Relaxed structures from a DFT study of interstitial O near the interface of SiO2 on the polar faces of Al0.25Ga0.75N

They can include metastable forms and reference structures, such as a clean host or a free molecule. Learned potentials proposed many of the starting structures, and made any amorphous part.

A periodic cell (Al20Ga59H6N75O74Si33, charge +1, net moment 1 μB), relaxed in r2SCAN:
267
Lattice="11.4786 0 0 -0.4415 11.4701 0 0.8757 -0.6175 24.9292" pbc="T T T"
N 2.249 8.907 0.114
Ga 4.099 9.348 0.438
N 8.479 7.189 0.461
N 4.647 11.153 0.543
N 9.393 4.15 0.646
N 3.294 5.671 0.582
N 0.108 6.426 0.556
N 6.21 4.884 0.718
N 5.406 7.873 0.651
N 1.883 0.37 0.814
N 1.032 3.381 0.84
Ga 1.905 7.051 0.77
N 7.78 10.309 0.825
N 10.371 1.114 0.932
N 7.229 1.892 0.87
N 4.12 2.683 0.946
N 10.785 9.545 0.855
Ga 8.013 5.396 1.221
Ga 10.301 7.695 1.217
Ga 3.728 0.842 1.319
Ga 11.153 4.696 1.291
Ga 7.19 8.502 1.31
Al 1.091 10.029 1.289
Ga 6.803 0.076 1.377
Al 0.599 1.632 1.442
Ga 9.021 2.388 1.402
Ga 2.778 3.977 1.407
Al 4.967 6.157 1.369
Al 9.498 10.835 1.44
Ga 5.902 3.159 1.495
N 2.275 7.628 2.507
N 11.159 4.662 3.247
N 8.037 5.448 3.22
N 10.298 7.705 3.201
N 1.15 10.007 3.219
N 6.799 0.078 3.313
N 3.746 0.827 3.29
N 0.645 1.638 3.308
N 8.986 2.391 3.343
N 4.987 6.227 3.29
N 7.151 8.482 3.258
N 9.465 10.774 3.311
N 5.919 3.202 3.408
N 2.825 3.981 3.35
O 4.208 9.258 3.576
N 1.949 6.922 3.661
Ga 1.958 0.342 3.911
Ga 10.343 1.113 3.935
Ga 1.036 3.43 3.946
Ga 9.388 4.194 3.921
Al 6.333 4.974 3.927
Ga 8.524 7.217 3.895
Al 5.457 7.973 3.948
Ga 10.82 9.492 3.878
Ga 7.689 10.263 3.943
Ga 7.232 1.88 3.982
Ga 4.137 2.64 3.958
Al 3.328 5.654 4.034
Ga 0.075 6.408 3.952
Al 2.458 8.826 3.958
Ga 4.631 11.1 4.014
N 1.961 0.352 5.846
N 6.351 4.97 5.822
N 8.549 7.246 5.848
N 5.451 8.008 5.839
N 10.807 9.51 5.822
N 10.341 1.11 5.867
N 7.216 1.84 5.912
N 4.135 2.646 5.894
N 1.012 3.447 5.879
N 9.464 4.212 5.868
N 3.277 5.725 5.896
N 0.188 6.439 5.896
N 2.443 8.782 5.877
N 7.647 10.307 5.892
N 4.636 11.032 5.943
Al 1.956 6.996 6.425
Al 6.806 0.096 6.529
Ga 3.717 0.85 6.527
Ga 0.633 1.627 6.498
Ga 9.007 2.398 6.474
Ga 5.92 3.186 6.511
Ga 2.794 3.937 6.508
Al 11.199 4.686 6.491
Ga 8.107 5.461 6.533
Ga 10.322 7.749 6.495
Ga 7.211 8.502 6.538
Al 4.182 9.264 6.501
Ga 1.08 10.046 6.502
Ga 9.462 10.779 6.47
Ga 5.053 6.234 6.57
N 1.954 6.964 8.331
N 6.795 0.111 8.413
N 0.673 1.58 8.436
N 9.005 2.387 8.39
N 2.829 3.912 8.429
N 11.207 4.664 8.366
N 10.303 7.776 8.433
N 4.214 9.237 8.405
N 9.469 10.769 8.402
N 3.696 0.891 8.468
N 5.889 3.229 8.461
N 8.062 5.445 8.483
N 5.09 6.245 8.542
N 7.167 8.482 8.492
N 1.091 10.103 8.456
Ga 2.407 8.759 8.94
Ga 10.335 1.103 9.004
Al 4.142 2.679 8.98
Ga 9.441 4.166 9.049
Ga 0.149 6.466 8.966
Ga 7.694 10.284 9.037
Al 1.98 0.375 9.088
Ga 7.237 1.915 9.053
Ga 1.05 3.389 9.078
Ga 3.291 5.689 9.059
Ga 8.546 7.239 9.137
Ga 10.805 9.542 9.114
Ga 4.59 11.049 9.063
Al 6.349 4.95 9.168
Al 5.454 8.011 9.189
N 4.112 2.735 10.809
N 10.327 1.121 10.905
N 0.179 6.491 10.888
N 2.387 8.686 10.871
N 7.725 10.293 10.949
N 2.018 0.397 11.031
N 7.282 1.92 10.998
N 1.015 3.311 11.017
N 9.457 4.106 10.956
N 3.225 5.725 11.042
N 4.559 11.03 11.043
N 6.342 4.934 11.122
N 8.565 7.243 11.072
N 10.856 9.582 11.107
Al 1.899 6.957 11.222
N 5.372 8.082 11.171
Ga 6.822 0.116 11.544
Ga 3.833 1.009 11.548
Al 0.576 1.542 11.598
Al 9.047 2.371 11.587
Ga 5.847 3.086 11.606
Ga 11.221 4.678 11.552
Ga 1.21 10.055 11.61
Ga 9.463 10.835 11.579
Ga 2.773 3.897 11.683
Ga 8.185 5.41 11.691
Ga 7.247 8.54 11.712
Al 3.969 9.339 11.67
Ga 4.998 6.218 11.823
Ga 10.359 7.742 11.773
O 5.096 1.967 13.044
O 2.676 9.767 13.103
O 11.736 0.953 13.213
H 2.82 3.794 13.201
O 6.97 -0.067 13.313
O 9.331 2.131 13.278
O 11.408 5.154 13.288
H 10.57 7.86 13.286
O 8.71 5.26 13.404
O 7.56 8.908 13.477
O 5 6.041 13.648
O 9.113 11.035 13.762
Si 10.318 1.083 13.992
Si 7.528 10.403 14.058
Si 10.101 5.247 14.215
O 3.277 7.709 14.617
Si 5.221 2.279 14.652
Si 3.004 9.292 14.671
O 6.395 3.423 14.776
O 4.396 10.06 14.889
Si 4.144 6.371 14.974
O 3.742 2.72 15.135
O 10.165 4.008 15.244
O 10.104 6.563 15.198
O 3.003 5.241 15.26
O 10.639 1.462 15.528
O 5.635 1.028 15.57
O 6.931 10.466 15.572
O 1.164 3.243 15.69
Si 2.701 3.749 15.818
O 1.859 9.571 15.776
Si 5.386 10.922 15.834
O 7.752 5.596 15.905
Si 11.08 2.963 16.032
Si 7.126 4.081 16.077
O 5.043 6.607 16.344
Si 8.941 6.678 16.297
O 8.599 8.27 16.521
O 10.864 9.678 16.583
O 8.139 3.019 16.761
O 5.92 4.283 17.149
Si 0.911 9.417 17.096
Si 9.437 9.411 17.326
O 4.882 10.573 17.32
O 3.006 3.758 17.386
O 10.637 3.083 17.598
O 8.584 10.764 17.624
Si 5.58 5.779 17.67
O 9.459 6.202 17.761
O 1.006 7.95 17.829
Si 9.08 2.984 18.093
O 1.36 10.569 18.166
O 6.905 6.289 18.512
Si 3.11 4.625 18.721
O 4.369 5.65 18.725
O 9.871 8.932 18.822
Si 5.357 -0.408 18.853
O 8.907 1.603 18.897
O 1.79 5.551 18.881
Si 8.419 5.793 18.935
Si 8.452 0.066 18.951
O 4.442 0.924 19.049
O 6.871 0.014 19.141
O 8.582 4.182 19.085
Si 1.348 7.077 19.175
Si 1.631 -0.338 19.687
O 4.455 9.764 19.734
O 3.342 3.469 19.818
O 2.056 1.206 19.91
O 2.597 7.831 19.867
Si 3.539 1.88 20.019
O 11.576 6.908 20.222
Si 9.928 9.863 20.157
O 11.144 10.918 20.153
O 8.898 6.515 20.303
O 8.604 10.768 20.258
Si 3.238 9.125 20.581
O 2.112 10.275 20.697
Si 10.201 7.155 21.023
O 10.051 8.745 21.304
O 4.306 1.883 21.445
O 5.766 -0.267 22.002
O 3.577 8.652 22.109
Si 5.208 1.148 22.528
O 10.156 6.497 22.557
O 5.327 4.038 23.127
O 1.415 7.35 23.095
O 11.443 4.205 23.179
O 2.725 4.794 23.231
O 6.447 1.836 23.346
O 8.744 4.052 23.349
O 7.454 6.26 23.279
Si 2.524 8.476 23.332
O 10.146 1.857 23.388
O 4.79 6.498 23.38
O 8.295 -0.556 23.475
O 1.531 0.979 23.54
Ga 1.084 5.577 23.501
O 8.649 8.342 23.514
O 5.908 8.699 23.5
O 1.864 9.962 23.455
Ga 6.109 10.532 23.451
Si 8.991 6.77 23.648
O 4.11 0.642 23.677
Ga 6.998 3.626 23.697
Si 4.22 5 23.706
O 10.392 10.302 23.65
Si 10.178 3.416 23.754
Si 6.201 7.149 23.786
Ga 11.278 0.576 23.88
Si 2.682 -0.03 23.98
Si 8.902 9.844 23.991
H 1.934 2.727 24.744
H 8.082 1.246 24.774
H 11.606 9.036 24.763
H 5.08 2.083 24.86

A periodic cell (Al20Ga59H6N75O74Si33, charge +2, net moment 2 μB), relaxed in r2SCAN:
267
Lattice="11.4786 0 0 -0.4415 11.4701 0 0.8757 -0.6175 24.9292" pbc="T T T"
N 5.164 11.251 0.06
N 8.488 7.161 0.487
N 2.233 8.759 0.457
N 5.427 7.954 0.646
N 9.416 4.171 0.665
N 6.241 4.883 0.729
N 3.302 5.721 0.707
N 0.134 6.42 0.68
N 7.281 1.976 0.827
N 1.039 3.393 0.843
N 7.876 10.334 0.759
N 4.189 10.934 0.819
N 1.823 0.416 0.863
N 10.377 1.138 0.903
N 4.124 2.678 0.941
N 10.768 9.526 0.865
Ga 10.287 7.687 1.241
Ga 3.969 9.061 1.182
Ga 7.069 0.171 1.33
Ga 11.153 4.692 1.339
Ga 8.032 5.394 1.254
Ga 1.868 6.964 1.269
Ga 7.247 8.534 1.272
Al 1.04 10.049 1.276
Ga 9.066 2.432 1.398
Ga 2.785 3.989 1.415
Al 5.03 6.155 1.355
Al 9.55 10.855 1.428
Ga 3.539 0.959 1.461
Al 0.567 1.669 1.462
Ga 5.905 3.169 1.49
N 6.779 0.082 3.232
N 8.03 5.449 3.238
N 10.269 7.717 3.215
N 7.139 8.503 3.224
O 4.076 9.136 3.246
N 1.128 9.983 3.2
N 0.622 1.644 3.323
N 8.977 2.407 3.337
N 2.805 4 3.348
N 11.168 4.686 3.281
N 5.003 6.229 3.259
N 1.97 7.009 3.251
N 9.449 10.798 3.297
N 3.688 0.87 3.359
N 5.9 3.203 3.399
Ga 1.902 0.321 3.944
Ga 9.392 4.215 3.941
Al 6.321 4.974 3.927
Al 3.257 5.745 3.92
Ga 0.146 6.471 3.899
Ga 8.511 7.22 3.899
Al 5.46 7.945 3.899
Al 2.324 8.73 3.927
Ga 10.777 9.493 3.877
Ga 7.678 10.267 3.931
Ga 10.321 1.127 3.95
Ga 7.221 1.901 3.976
Ga 4.116 2.698 3.994
Ga 1.026 3.437 3.965
Ga 4.609 11.147 3.956
N 6.318 4.976 5.814
N 3.23 5.759 5.811
N 8.514 7.253 5.844
N 5.408 8.034 5.772
N 2.407 8.742 5.811
N 10.774 9.514 5.814
N 1.924 0.339 5.859
N 10.314 1.115 5.872
N 7.184 1.836 5.894
N 4.111 2.657 5.907
N 0.991 3.447 5.886
N 9.436 4.217 5.877
N 0.181 6.454 5.856
N 7.619 10.315 5.867
N 4.601 11.007 5.865
Al 1.923 6.978 6.446
Al 6.775 0.091 6.513
Ga 3.684 0.851 6.513
Ga 0.604 1.632 6.513
Ga 8.978 2.401 6.481
Ga 5.898 3.193 6.519
Ga 2.77 3.968 6.491
Al 11.178 4.699 6.479
Ga 8.074 5.468 6.536
Ga 5.004 6.242 6.53
Ga 10.297 7.746 6.484
Ga 7.177 8.511 6.523
Al 4.138 9.253 6.478
Ga 1.044 10.031 6.501
Ga 9.433 10.784 6.475
N 1.925 6.965 8.33
N 6.755 0.109 8.391
N 3.67 0.887 8.446
N 0.645 1.579 8.44
N 8.97 2.385 8.388
N 2.804 3.924 8.411
N 11.179 4.672 8.353
N 10.273 7.775 8.421
N 4.173 9.238 8.374
N 1.064 10.094 8.445
N 9.435 10.767 8.399
N 5.863 3.23 8.456
N 8.03 5.448 8.478
N 5.054 6.251 8.507
N 7.128 8.486 8.471
Ga 10.302 1.102 9.008
Al 4.111 2.681 8.969
Ga 9.412 4.168 9.044
Ga 0.116 6.468 8.974
Ga 2.375 8.756 8.955
Ga 7.657 10.285 9.037
Al 1.954 0.372 9.089
Ga 7.204 1.911 9.057
Ga 1.023 3.395 9.073
Ga 3.264 5.692 9.066
Ga 8.512 7.244 9.131
Ga 10.773 9.54 9.119
Ga 4.557 11.047 9.066
Al 6.316 4.955 9.16
Al 5.417 8.013 9.178
N 4.078 2.732 10.796
N 10.292 1.118 10.902
N 9.425 4.103 10.947
N 0.148 6.492 10.891
N 2.355 8.685 10.879
N 7.69 10.292 10.946
N 1.992 0.395 11.027
N 7.246 1.917 10.998
N 0.984 3.308 11.008
N 3.193 5.725 11.038
N 4.526 11.027 11.038
N 6.308 4.935 11.111
N 8.529 7.247 11.065
N 10.824 9.583 11.107
Al 1.866 6.955 11.244
N 5.336 8.08 11.159
Ga 11.189 4.672 11.55
Ga 6.789 0.114 11.556
Ga 3.805 1.013 11.563
Al 0.543 1.536 11.595
Al 9.014 2.37 11.588
Ga 5.81 3.086 11.603
Ga 1.178 10.058 11.628
Ga 9.428 10.834 11.592
Ga 2.741 3.893 11.681
Ga 8.153 5.409 11.685
Ga 7.21 8.541 11.717
Al 3.936 9.339 11.682
Ga 4.966 6.215 11.827
Ga 10.323 7.743 11.775
O 5.036 1.951 13.037
O 2.635 9.77 13.116
O 11.696 0.922 13.2
H 2.794 3.791 13.197
O 6.932 -0.062 13.323
O 9.303 2.12 13.274
O 11.388 5.137 13.284
H 10.525 7.855 13.289
O 8.691 5.247 13.392
O 7.499 8.909 13.485
O 4.963 6.015 13.646
O 9.068 11.022 13.765
Si 10.283 1.066 13.992
Si 7.475 10.401 14.08
Si 10.078 5.225 14.21
O 3.234 7.686 14.578
Si 5.172 2.263 14.651
Si 2.981 9.272 14.681
O 6.357 3.399 14.753
O 4.385 10.022 14.881
Si 4.103 6.355 14.97
O 3.7 2.716 15.141
O 10.133 3.983 15.234
O 10.086 6.538 15.193
O 2.965 5.228 15.275
O 10.612 1.442 15.524
O 5.574 1.009 15.57
O 6.88 10.467 15.599
O 1.128 3.23 15.705
Si 2.662 3.738 15.841
O 1.891 9.547 15.838
O 7.724 5.583 15.885
Si 5.325 10.907 15.859
Si 11.044 2.942 16.035
Si 7.088 4.07 16.052
O 5 6.609 16.338
Si 8.92 6.655 16.289
O 8.611 8.255 16.512
O 10.913 9.627 16.623
O 8.094 3.004 16.74
O 5.876 4.278 17.116
Si 0.952 9.378 17.162
Si 9.467 9.375 17.326
O 4.757 10.573 17.332
O 2.958 3.742 17.411
O 10.584 3.055 17.597
O 8.637 10.746 17.599
Si 5.543 5.769 17.654
O 9.426 6.169 17.753
O 1.064 7.914 17.898
Si 9.024 2.959 18.078
O 1.388 10.516 18.259
O 6.872 6.276 18.49
O 4.347 5.628 18.726
Si 3.1 4.59 18.755
O 9.868 8.895 18.833
Si 5.315 -0.458 18.883
Si 8.44 0.021 18.906
O 8.831 1.575 18.877
Si 8.378 5.765 18.92
O 1.786 5.513 18.974
O 6.865 -0.122 19.067
O 8.526 4.153 19.075
O 4.469 0.9 19.179
Si 1.35 7.041 19.255
Si 1.628 -0.38 19.773
O 3.361 3.433 19.847
O 4.406 9.723 19.785
O 2.051 1.166 19.981
O 2.566 7.785 20.024
Si 3.528 1.854 20.112
O 11.539 6.891 20.25
Si 9.905 9.827 20.164
O 8.579 10.738 20.236
O 11.13 10.871 20.207
O 8.852 6.481 20.294
Si 3.215 9.097 20.689
O 2.088 10.249 20.829
Si 10.15 7.113 21.026
O 9.977 8.706 21.318
O 4.217 1.884 21.586
O 5.894 -0.114 21.792
O 3.624 8.679 22.228
O 10.117 6.43 22.543
Si 5.245 1.146 22.558
Ga 6.455 10.359 22.818
O 6.174 8.63 23.036
O 5.367 4.202 23.216
O 11.496 4.237 23.247
O 1.529 7.29 23.21
O 8.102 10.872 23.234
O 2.762 4.711 23.34
O 6.428 1.917 23.371
O 10.223 1.881 23.39
O 8.79 4.082 23.374
O 7.41 6.24 23.389
O 1.633 0.888 23.471
O 4.69 6.63 23.527
Si 2.669 8.354 23.507
Ga 1.176 5.551 23.639
O 8.762 8.286 23.576
O 10.566 10.275 23.647
O 4.244 0.439 23.704
Ga 7.024 3.701 23.699
Si 8.982 6.692 23.662
O 1.981 9.818 23.737
Ga 11.361 0.583 23.837
Si 10.225 3.437 23.773
Si 4.214 5.085 23.825
Si 6.173 7.246 23.765
Si 9.065 9.807 23.911
Si 2.757 -0.095 24.017
H 8.114 1.335 24.73
H 1.939 2.76 24.746
H 11.602 9.015 24.773
H 5.096 2.042 24.854

A periodic cell (Al20Ga59H6N75O74Si33), relaxed in r2SCAN:
267
Lattice="11.4786 0 0 -0.4415 11.4701 0 0.8757 -0.6175 24.9292" pbc="T T T"
N 2.173 8.741 0.277
N 5.264 0.108 0.537
N 8.475 7.205 0.462
Ga 4.022 9.067 0.642
N 9.421 4.196 0.667
N 6.244 4.859 0.738
N 3.271 5.725 0.717
N 0.126 6.449 0.674
N 5.459 7.745 0.687
N 1.877 0.414 0.822
N 7.796 10.321 0.81
N 10.377 1.135 0.927
N 7.333 2.01 0.86
N 1.022 3.397 0.854
N 10.791 9.572 0.858
N 4.102 2.754 0.972
Ga 8.022 5.412 1.238
Ga 10.283 7.727 1.228
Ga 11.154 4.713 1.338
Ga 1.874 6.998 1.25
Ga 7.176 8.521 1.323
Al 1.116 10.06 1.279
Ga 6.95 0.206 1.377
Ga 3.689 0.901 1.39
Ga 9.082 2.451 1.431
Al 5.009 6.084 1.41
Al 9.507 10.852 1.433
Al 0.598 1.649 1.453
Ga 5.906 3.142 1.502
Ga 2.762 3.994 1.45
N 4.255 10.567 1.601
N 8.034 5.459 3.236
N 1.965 7.017 3.246
N 10.272 7.728 3.208
N 1.156 9.976 3.202
N 6.847 0.121 3.3
N 0.627 1.641 3.318
N 11.173 4.699 3.283
N 5.002 6.191 3.306
N 7.13 8.492 3.268
N 9.46 10.791 3.306
N 3.69 0.942 3.351
N 8.999 2.425 3.366
N 5.916 3.203 3.416
N 2.793 4.019 3.381
O 4.084 9.05 3.634
Ga 4.575 11.009 3.66
Ga 1.954 0.339 3.908
Ga 10.331 1.125 3.939
Ga 9.399 4.228 3.939
Al 6.33 4.962 3.937
Al 3.251 5.752 3.934
Ga 0.157 6.483 3.885
Ga 8.513 7.229 3.898
Ga 10.803 9.506 3.861
Ga 7.675 10.276 3.933
Ga 7.228 1.892 3.989
Ga 4.122 2.692 3.988
Ga 1.026 3.434 3.957
Al 5.445 7.925 3.955
Al 2.355 8.724 3.963
N 1.933 0.334 5.844
N 6.336 4.965 5.831
N 3.231 5.76 5.835
N 5.448 7.988 5.841
N 10.778 9.511 5.811
N 4.607 10.997 5.799
N 10.324 1.109 5.872
N 7.2 1.84 5.917
N 4.122 2.664 5.92
N 0.993 3.441 5.888
N 9.446 4.216 5.883
N 0.188 6.445 5.858
N 8.534 7.242 5.851
N 2.372 8.721 5.866
N 7.632 10.299 5.882
Ga 3.728 0.818 6.444
Al 4.151 9.26 6.411
Al 6.747 0.075 6.454
Ga 0.621 1.62 6.488
Ga 8.987 2.395 6.468
Ga 5.908 3.183 6.51
Ga 2.779 3.958 6.476
Al 11.185 4.693 6.468
Ga 8.086 5.463 6.532
Ga 5.017 6.226 6.539
Al 1.921 6.971 6.462
Ga 10.31 7.743 6.467
Ga 7.194 8.499 6.525
Ga 1.049 10.032 6.484
Ga 9.435 10.778 6.457
N 6.763 0.1 8.365
N 3.68 0.877 8.42
N 0.654 1.576 8.429
N 8.985 2.381 8.386
N 2.81 3.914 8.409
N 11.186 4.665 8.352
N 1.93 6.948 8.355
N 10.283 7.768 8.415
N 4.185 9.228 8.351
N 1.067 10.092 8.442
N 9.446 10.763 8.393
N 5.874 3.223 8.46
N 8.041 5.441 8.484
N 5.064 6.233 8.525
N 7.146 8.476 8.483
Al 4.121 2.664 8.939
Ga 2.392 8.758 8.915
Al 1.968 0.368 9.05
Ga 10.316 1.098 8.985
Ga 7.213 1.896 9.024
Ga 9.42 4.16 9.033
Ga 0.117 6.458 8.963
Ga 7.661 10.283 9.004
Ga 4.564 11.036 9.016
Ga 1.034 3.388 9.053
Ga 3.278 5.673 9.056
Ga 8.524 7.236 9.121
Ga 10.781 9.533 9.091
Al 6.327 4.943 9.154
Al 5.425 8.007 9.15
N 4.089 2.72 10.779
N 10.306 1.113 10.89
N 9.437 4.098 10.945
N 0.155 6.484 10.886
N 2.368 8.682 10.852
N 7.698 10.287 10.924
N 1.996 0.386 11.004
N 7.26 1.906 10.977
N 0.996 3.304 10.998
N 3.206 5.715 11.04
N 4.537 11.017 11.013
N 6.32 4.925 11.113
N 8.544 7.236 11.061
N 5.347 8.074 11.148
N 10.831 9.571 11.09
Al 1.88 6.951 11.189
Ga 6.795 0.106 11.522
Ga 3.809 0.993 11.506
Ga 11.202 4.667 11.537
Ga 9.437 10.826 11.543
Al 0.556 1.534 11.572
Al 9.023 2.361 11.566
Ga 5.824 3.072 11.578
Ga 1.185 10.045 11.576
Ga 2.754 3.882 11.664
Ga 8.164 5.401 11.675
Ga 7.222 8.534 11.686
Al 3.949 9.331 11.653
Ga 4.978 6.212 11.81
Ga 10.335 7.736 11.763
O 5.078 1.96 13.03
O 2.669 9.744 13.1
O 11.718 0.953 13.193
H 2.807 3.764 13.181
O 6.946 -0.076 13.294
O 9.307 2.124 13.26
O 11.389 5.128 13.279
H 10.542 7.853 13.276
O 8.69 5.246 13.393
O 7.535 8.902 13.455
O 4.984 6.047 13.639
O 9.092 11.028 13.745
Si 10.297 1.074 13.968
Si 7.508 10.397 14.037
Si 10.081 5.228 14.201
Si 5.203 2.256 14.639
O 3.246 7.69 14.633
Si 2.991 9.277 14.671
O 6.374 3.404 14.771
O 4.389 10.032 14.894
Si 4.125 6.356 14.967
O 3.723 2.694 15.129
O 10.146 3.995 15.239
O 2.991 5.217 15.241
O 10.089 6.545 15.185
O 10.619 1.448 15.507
O 5.61 1.003 15.565
O 6.922 10.458 15.557
O 1.146 3.225 15.686
Si 2.685 3.729 15.807
O 1.861 9.567 15.792
Si 5.375 10.899 15.838
O 7.736 5.585 15.896
Si 11.06 2.943 16.02
Si 7.109 4.068 16.066
O 5.023 6.584 16.341
Si 8.93 6.665 16.287
O 8.608 8.261 16.513
O 10.879 9.674 16.613
O 8.123 3.005 16.746
O 5.909 4.266 17.144
Si 0.927 9.4 17.123
Si 9.44 9.399 17.332
O 4.89 10.53 17.328
O 2.99 3.749 17.374
O 10.615 3.052 17.588
O 8.574 10.745 17.623
Si 5.565 5.76 17.667
O 9.445 6.182 17.748
O 1.02 7.926 17.843
Si 9.057 2.964 18.082
O 1.395 10.53 18.212
O 6.893 6.275 18.501
Si 3.1 4.597 18.721
O 4.359 5.623 18.727
O 9.86 8.916 18.828
Si 5.343 -0.459 18.868
O 8.864 1.586 18.884
O 1.783 5.524 18.893
Si 8.409 5.779 18.926
Si 8.437 0.041 18.954
O 4.435 0.883 19.025
O 8.566 4.167 19.072
O 6.86 -0.045 19.163
Si 1.345 7.052 19.196
Si 1.651 -0.384 19.738
O 3.334 3.427 19.801
O 4.422 9.734 19.77
O 2.594 7.793 19.902
O 2.09 1.154 19.969
Si 3.569 1.846 20.025
O 11.557 6.889 20.217
Si 9.928 9.848 20.163
O 11.148 10.897 20.155
O 8.887 6.505 20.287
O 8.613 10.764 20.257
Si 3.23 9.072 20.652
O 2.09 10.212 20.772
Si 10.187 7.136 21.029
O 10.045 8.728 21.304
O 4.407 1.881 21.402
O 5.754 -0.314 22.083
O 3.578 8.563 22.168
Si 5.242 1.141 22.542
O 10.121 6.488 22.55
O 1.383 7.335 23.117
O 11.459 4.272 23.23
O 6.497 1.853 23.305
O 5.298 4.039 23.306
O 2.73 4.761 23.326
O 7.428 6.289 23.251
O 8.303 -0.57 23.422
O 10.186 1.908 23.386
O 8.758 4.09 23.379
O 4.77 6.51 23.44
Si 2.553 8.373 23.434
O 1.528 0.907 23.478
O 8.632 8.345 23.512
Ga 1.137 5.591 23.639
Si 8.971 6.77 23.649
O 1.996 9.902 23.578
O 10.398 10.31 23.636
Ga 6.103 10.549 23.573
O 4.091 0.725 23.668
Ga 7.011 3.624 23.735
Si 10.2 3.46 23.781
Si 4.196 5.032 23.845
O 5.832 8.723 23.752
Ga 11.277 0.588 23.879
Si 6.192 7.144 23.85
Si 2.709 -0.027 23.994
Si 8.905 9.85 23.972
H 8.173 1.341 24.766
H 1.935 2.766 24.758
H 11.61 9.054 24.767
H 5.028 2.122 24.886
